DFT results

Calculations on Mo2SiO5 (P21/c) with r²SCAN yield a net magnetic moment μ of 0.00 Bohr magnetons per atom. Calculations on AlRuO₃ (#2) with r²SCAN yield a net magnetic moment μ of 0.00 Bohr magnetons per atom. With r²SCAN, we obtain for CaGeO₄ (#19) (remark: the magnetic order is undecided) a net magnetic moment μ of 0.00 Bohr magnetons per atom. Calculations on Sr3WP4 (P63) with r²SCAN yield a net magnetic moment μ of 0.00 Bohr magnetons per atom. With r2SCAN+rVV10, we obtain for SrMg2O3 (Immm) a net magnetic moment μ of 0.00 Bohr magnetons per atom. With r²SCAN, we obtain for LiMnP (#62) a net magnetic moment μ of 0.00 Bohr magnetons per atom. Calculations on GeV₂O₇ (#113) with r2SCAN+rVV10 yield a net magnetic moment μ of 0.00 Bohr magnetons per atom. Calculations on Mg₂TaO₄ (#9) with r²SCAN yield a net magnetic moment μ of 0.00 Bohr magnetons per atom. With r2SCAN+U, we obtain for ordered CoIn₀.₅Al₀.₅O₃ (#14) a net magnetic moment μ of 0.00 Bohr magnetons per atom. With r²SCAN, we obtain for Sn₂Ge (#2) a net magnetic moment μ of 0.00 Bohr magnetons per atom. Calculations on NbVS₄ (#51) with r2SCAN+rVV10 yield a net magnetic moment μ of 0.00 Bohr magnetons per atom. Calculations on CuVF3 (P4mm) with r2SCAN+U yield a net magnetic moment μ of 0.00 Bohr magnetons per atom. With r2SCAN+U, we obtain for BiNi₂ScO₆ (#26) (remark: the magnetic order is undecided) a net magnetic moment μ of 0.20 Bohr magnetons per atom. Calculations on TeS7 (P21/c) with r2SCAN+rVV10 yield a net magnetic moment μ of 0.00 Bohr magnetons per atom. With r2SCAN+rVV10, we obtain for CsCuTeS₃ (#198) a net magnetic moment μ of 0.00 Bohr magnetons per atom. With r²SCAN, we obtain for hollandite BaRu₆O₁₂ (#85) a net magnetic moment μ of 0.00 Bohr magnetons per atom. Calculations on FeGa₂Te₅ (#166) with r2SCAN+rVV10 yield a net magnetic moment μ of 0.00 Bohr magnetons per atom. Calculations on MgCoTe₃ (#148) with r2SCAN+rVV10 yield a net magnetic moment μ of 0.00 Bohr magnetons per atom. With r2SCAN+rVV10, we obtain for Ga2Te (P-3m1) a net magnetic moment μ of 0.00 Bohr magnetons per atom. With r2SCAN+U, we obtain for InVO₃ (#73) a net magnetic moment μ of 0.00 Bohr magnetons per atom. Calculations on BiTiSiO₅ (#14) with r2SCAN+U+rVV10 yield a net magnetic moment μ of 0.00 Bohr magnetons per atom. With r2SCAN+U, we obtain for Mg₁₄ZnFeO₁₆ (#47) a net magnetic moment μ of 0.00 Bohr magnetons per atom. Calculations on Cr₇N (#129) with r²SCAN yield a net magnetic moment μ of 0.00 Bohr magnetons per atom. With r2SCAN+rVV10, we obtain for Al3CO2 (P21/c) a net magnetic moment μ of 0.00 Bohr magnetons per atom. With r²SCAN, we obtain for Al2B5 (Cmcm) a net magnetic moment μ of 0.00 Bohr magnetons per atom. Calculations on Cu₂TlAs (#122) with r2SCAN+rVV10 yield a net magnetic moment μ of 0.00 Bohr magnetons per atom. Calculations on tetragonal Heusler Pt₂MnGa with r²SCAN yield a net magnetic moment μ of 1.09 Bohr magnetons per atom. With r²SCAN, we obtain for Ga2Mo3N6 (Cmcm) a net magnetic moment μ of 0.00 Bohr magnetons per atom. Calculations on Na2AgSiO4 (P4/nmm) with HSE yield a net magnetic moment μ of 0.00 Bohr magnetons per atom. Calculations on Mn5As2Te2 (P-4m2) with r2SCAN+rVV10 (remark: the magnetic order is undecided) yield a net magnetic moment μ of 0.56 Bohr magnetons per atom. With r²SCAN, we obtain for V₂FeIr (#129) (remark: the magnetic order is undecided) a net magnetic moment μ of 0.00 Bohr magnetons per atom. With r2SCAN+rVV10, we obtain for HoOBr (Pmmn) (remark: 4f moments left out) a net magnetic moment μ of 0.00 Bohr magnetons per atom.